DFT-HSE06 predicts that Se$_{Te}$ (next to 1 Bi and 5 Sn) in tetragonal Sn$_4$BiTe$_5$ (#87) (1 in 15) has a substitution energy of -0.15 eV. DFT (LDA) gives Ni$_{Au}$ in L12 AuCu$_3$ (#221) (1 in 8) (remark: doubtful: it includes the strain energy of another functional's geometry) a substitution energy of 0.17 eV. BEEF-vdW predicts that Ga$_{Al}$ (9-fold site) in tetragonal PdAl$_5$ (#140) (1 in 40) has a substitution energy of 0.05 eV. DFT-r2SCAN gives Cl substituting for S (next to 1 Hf and 2 Ta) in HfTa2Pt2S10 (P-1) (1 in 20) (remark: doubtful: it includes the strain energy of another functional's geometry) a substitution energy of -0.25 eV. PET-OMat-S (machine-learned potential) predicts that Mn substituting for Fe in FeIr7 (I4/mmm) (1 in 4) has a substitution energy of -0.55 eV. GAM predicts that Pb$_{Ga}$ in tetragonal MgIr$_4$Zn$_2$Ga (#123) (1 in 4) (remark: doubtful: it includes the strain energy of another functional's geometry) has a substitution energy of 2.67 eV. optB88-vdW gives Te substituting for S in Pb3SSe2 (C2/c) (1 in 6) (remark: doubtful: it includes the strain energy of another functional's geometry) a substitution energy of 0.77 eV. DFT-HSE06 gives Fe substituting for Ni in ScRhNiZn (F-43m) (1 in 8) a substitution energy of 1.91 eV. WC predicts that O substituting for N in Hf2InN (R-3m) (1 in 7) (remark: doubtful: it includes the strain energy of another functional's geometry) has a substitution energy of -0.30 eV. vdW-DF-cx predicts that Ni$_{Rh}$ (site 1 of 2) in cubic Ti$_6$Rh$_7$Al$_{16}$ (#225) (1 in 7) (remark: doubtful: it includes the strain energy of another functional's geometry) has a substitution energy of 0.46 eV. DFT (LDA) predicts that Zn substituting for Ge in Ni5GeSi (P4/mmm) (1 in 4) (remark: doubtful: it includes the strain energy of another functional's geometry) has a substitution energy of 0.73 eV. r²SCAN+rVV10 predicts that Cd$_{Al}$ in monoclinic In$_3$GaAl$_2$N$_6$ (#5) (1 in 8) has a substitution energy of 5.59 eV. DFT-r2SCAN gives Li substituting for W (6-fold site) in W2As3 (C2/m) (1 in 12) a substitution energy of 0.29 eV. PET-OMat-S (machine-learned potential) predicts that Sc$_{Ru}$ in B2 ruthenium aluminide (1 in 16) has a substitution energy of 0.20 eV. DFT-HSE06 gives Rh substituting for Co (site 1 of 2) in Sr2Co2O5 (Cm) (1 in 8) (remark: doubtful: it includes the strain energy of another functional's geometry) a substitution energy of 0.63 eV. r²SCAN+D3(BJ) gives Cl substituting for S (site 1 of 2) in AsS (P212121) (1 in 16) a substitution energy of -0.02 eV. DFT-PBEsol predicts that Au substituting for Ti in TiS (P63/mmc) (1 in 18) has a substitution energy of 4.37 eV. PET-OMat-S (machine-learned potential) gives Ti$_{Hf}$ in tetragonal Hf$_2$Zn (#139) (1 in 18) a substitution energy of 0.15 eV. DFT-PBEsol gives Br$_{B}$ in tetragonal dichromium boride (1 in 8) a substitution energy of 5.62 eV. DFT-HSE06 predicts that Na substituting for Mg in MgV2O4 (I41/amd) (1 in 4) (remark: not the ground state; doubtful: it includes the strain energy of another functional's geometry) has a substitution energy of 2.55 eV. r²SCAN+rVV10 predicts that Zn$_{Ga}$ (site 2 of 3) in monoclinic In$_3$Ga$_3$AlAs$_7$ (#8) (1 in 9) (remark: doubtful) has a substitution energy of 0.71 eV. DFT-r2SCAN predicts that Co$_{Pt}$ in tetragonal Sr$_2$PtH$_4$ (#139) (1 in 5) has a substitution energy of 2.62 eV. optB88-vdW predicts that Tl substituting for Hg in Mg3HgZn2Te6 (P3m1) (1 in 4) (remark: doubtful: it includes the strain energy of another functional's geometry) has a substitution energy of 0.46 eV. r²SCAN+rVV10 predicts that Pb$_{In}$ in orthorhombic InAl$_7$As$_8$ (#25) (1 in 4) (remark: doubtful) has a substitution energy of 1.76 eV. rVV10 gives Bi substituting for Hg in HgO (P3221) (1 in 12) a substitution energy of -1.31 eV. DFT-HSE06 predicts that Ag substituting for Ni in Ti2Pt2NiCuAl2 (P-4m2) (1 in 4) has a substitution energy of 1.04 eV. MACE-MPA-0 (machine-learned potential) gives Pb substituting for Sn in CuSn2 (Fm-3m) (1 in 16) a substitution energy of 0.19 eV. DFT-r2SCAN predicts that As$_{Se}$ in tetragonal Zn$_2$OSe (#122) (1 in 8) has a substitution energy of 2.16 eV. SevenNet-0+D3(BJ) (machine-learned potential) gives Hf$_{Bi}$ in trigonal SrBi$_2$O$_6$ (#162) (1 in 6) a substitution energy of -6.78 eV. r²SCAN+rVV10 gives Bi$_{Se}$ (site 3 of 4) in monoclinic Ta$_3$RuSe$_8$ (#8) (1 in 16) a substitution energy of 2.36 eV. BEEF-vdW predicts that Si$_{Ga}$ (site 2 of 3) in orthorhombic Sr$_2$Pt$_3$AuGa$_4$ (#21) (1 in 12) (remark: doubtful: it includes the strain energy of another functional's geometry) has a substitution energy of 0.06 eV. PET-OMat-S (machine-learned potential) gives Na$_{Ca}$ (site 2 of 3) in orthorhombic Sr$_3$Ca$_5$ (#65) (1 in 20) a substitution energy of 0.13 eV.